First-principles data

crystal; system; method; remark; stable charge state q at EF = EV (4H-SiC) [e]; lowest-formation-energy charge state at the 4H-SiC conduction band minimum [e]
an O vacancy near the interface of SiO2 on the polar faces of 4H-SiC (model 3); 2.7 Å into the amorphous SiO2 from interface 1, the Si face, (0001), of 4H-SiC against SiO2, at a site bonded to 2 Si; HISS; "one site in one model; shallow levels aren't counted"; 2; 0.00